DFT results

Crystal, Symmetry, System, Theory, Remark, Result
clean Nb(110) surface after uptake of 3.3 Br atoms/nm², -, 0.92 nm² cell, r2SCAN+rVV10, -, mean Bader charge (added Br bonded to 3 Nb) -0.67 e; mean Br-Nb bond length (added Br bonded to 3 Nb) 2.752 Å
near-interface O_i at the GaN(0001)/Al2SiO5 interface, -, "3.1 Å into the amorphous Al2SiO5 from interface 2, the N face, (000-1), of GaN against Al2SiO5, bonded to 1 Al + 1 O at charge +1, bonded to 1 Al + 1 Si at charge -2", HISS, one site in one model; the defect moves or rebonds away from this site; the same calculation in HSE06 missed its lab check, effective correlation energy U (charge 0) 1.76 eV
a-In–Ga–Zn–O with cation ratio In:Ga:Zn = 2:3:1, -, "In atom (with a share of the trapped electrons; neighbours O at 2.17, 2.18, 2.19 and 2.20 Å; nearest metal Ga at 2.63 Å; 1.56 Å from the defect) at an O vacancy (charge 0; the missing O was bonded to 1 In, 2 Ga and 1 Zn; nearest metals In at 1.6 Å, Ga at 1.7 Å, Ga at 2.3 Å, Zn at 2.8 Å and Ga at 3.4 Å)", LAK on r2SCAN geometries, "such values missed their lab check, which had only other elements; a learned potential made the glass; the sign means little, as η is near 1", quadrupole coupling C_Q of ¹¹⁵In -213 MHz; field-gradient asymmetry η 0.94
the aqueous oxidation of the Ge-Si bond of Ge(OSiH3)2(SiH3)-SiH3 (a cluster model of SiGe under its native oxide) by H2O2, -, "3 further explicit waters, etchant at 1 mol/L, multistep oxidation", r2SCAN-D4/SMD//B3LYP-D4, this method missed its lab check; ωB97M-V's barriers for Ge and SiGe are far above those from measured etch rates, "Gibbs energy barrier at 25 °C (largest rise from the reactants or any minimum reached first) 73.8 kJ/mol; log10 of the Eyring rate per bond in s⁻¹ (25 °C, 1 mol/L of etchant) -0.1"
2H-molybdenum disulfide, #194, "F on the S site, net spin 0 μB at charge +1 and 1 μB at charge 0", DFT-HSE06, "the carrier changes its orbital on the way; such barriers missed their lab check, and real ones can be far lower", Marcus capture barrier (electron capture at charge +1) 0.13 eV; classical capture barrier from the configuration-coordinate curves (hole capture at charge 0) 0.01 eV; Marcus capture barrier (hole capture at charge 0) 0.01 eV
diamond cubic silicon, #227, "Au–B complex (Au(Si)–B(Si)), net spin 2 μB at charge 0 and 3 μB at charge -1", DD-r2SCAN, the spin is unsure; the pair isn't bound at some charges; such values missed their lab check, emission width at 0 K (electron capture at charge 0) 0.10 eV; emission width at 0 K (hole capture at charge -1) 0.09 eV
4H-SiC, P63mc, "vacancy of Si next to interstitial H, on the hexagonal site of Si, net spin 2 μB at charge -1 and 1 μB at charge -2, in a metastable form at charge -2", HISS + one-dimensional multiphonon theory with HSE06 coupling, "the spin is unsure; the carrier changes its orbital on the way; from an extrapolated curve; such values missed their lab check badly, and real capture can be far faster", direct multiphonon capture cross-section at 300 K (electron capture at charge -1) 8.6e-19 cm²
tantalum nitride (TaN), #187, "freestanding 1.3 nm (0001) film, 9 atomic layers, both faces Ta-terminated, with 6.7 Cl atoms/nm² adsorbed in an ordered layer on the top face, 300 K, current along [11-20]", DFT-r2SCAN, not checked against measurements; a slightly lower magnetic state may exist; the adsorbed atoms are so close that they probably repel and overlap, ballistic conductance per width 4.75 G₀/nm; ballistic conductance per cross-sectional area 0.284 ×10¹⁵ S/m²; ratio to the bulk's ballistic conductance per area 7.93; ratio to the bulk's conductivity (at the same constant relaxation time) 6.44